We ran r²SCAN+D3(BJ) on ilmenite CdSnO3 (R-3) (+1.5% uniaxial strain along [11-20]) and found that its volume is 13 Å³ per atom.
When RbCdIrBrCl₅ (No. 1) is calculated with HSE06, the volume is 31 Å³ per atom.
When BaSrCd₄In₂Ga₂ (No. 38) is calculated with MS-B86bl, the calculated band gap is 0.0 eV.
We ran PBEsol on Fr₂K₃I₂Br₃ (No. 12) and found that its static dielectric constant is 6.